Ca4Po3Te in Pm-3m by PET-MAD-S 1.6 (machine-learned potential) -> bulk modulus K 39 GPa
BaMg2S3 in P-3m1 by PBEsol -> bulk modulus K 63 GPa
calcium selenogallate in I422 by PBEsol -> bulk modulus K 37 GPa
CdZn5Te6 in R3m by PBEsol -> bulk modulus K 48 GPa
ordered MgS0.8Te0.2 in R3m by PBEsol -> bulk modulus K 51 GPa
PbAl2S4 in I422 by PBEsol -> bulk modulus K 44 GPa
RbNaZn2P2 in P-3m1 by PET-OMat-S (machine-learned potential) -> bulk modulus K 39 GPa
FeCo2AlC in P4/mmm by PBEsol -> bulk modulus K 255 GPa
Ti4ZnInN2 in P-6m2 by SevenNet-0 (machine-learned potential) -> bulk modulus K 129 GPa
WVSiGe3 in Amm2 by PET-OMAD-S (machine-learned potential) -> bulk modulus K 172 GPa
WIr4Al5 in P4/mmm by MACE-MPA-0 (machine-learned potential) -> bulk modulus K 248 GPa
CuCdGaS3 in Cm by PBEsol -> bulk modulus K 76 GPa
FeCo4Ni in P3m1 by SevenNet-l3i5 (machine-learned potential) -> bulk modulus K 205 GPa
ordered Cs0.5Rb1.5Se in P-4m2 by PET-OMat-S (machine-learned potential) -> bulk modulus K 13 GPa
BaSrSe2O6 in R-3 by HSE06 -> bulk modulus K 46 GPa
GaBrI2 in P-1 by SevenNet-0+D3(BJ) (machine-learned potential) -> bulk modulus K 9 GPa